a ZrNbC₂(101̄4) slab (R3̄m) was studied in DFT (r2SCAN), where its E_surf equals 1.58 J/m².
Within DFT (r2SCAN), cubic NaWO₃ is found to have a ΔH_f of -2.30 eV/atom.
silver aluminum sulfide (AgAlS₂) (P3m1) was studied in DFT (r2SCAN), where its density equals 4.50 g/cm³, its decomposition energy ΔE_d (compound minus competing phases) equals 74 meV per atom and its cohesive energy equals 3.93 eV/atom. When AgAlS2 (chalcopyrite, I-42d) is measured, the density is 3.94 g/cm³.
alpha-copper(II) orthovanadate (P1̄) was studied in r2SCAN+U+rVV10, where its largest atomic magnetic moment equals 0.72 μ_B, its magnetic polarization J equals 0.00 T and its min(E_non-FM) − E_FM equals -5 meV per magnetic atom.
Within DFT (r2SCAN), nickel orthotitanate (Ni₂TiO₄) (Fd3̄m) is found to have a density of 5.29 g/cm³, a decomposition energy ΔE_d (compound minus competing phases) of 0 meV per atom and a cohesive energy of 5.72 eV/atom.
a MgTeO₄(011) slab (P2₁/c) was studied in DFT (r2SCAN), where its IP equals 8.01 eV.
FeSO3·3H2O (P21/c) was studied in r2SCAN+U+rVV10, where its density equals 2.52 g/cm³ and its decomposition energy ΔE_d (compound minus competing phases) equals 33 meV per atom. Measurements on it find a density of 2.55 g/cm³.
Sc₃Al (P6₃/mmc) was studied in the RPA on the volume (on r2SCAN's orbitals), where its V_RPA equals 21.91 Å³/atom.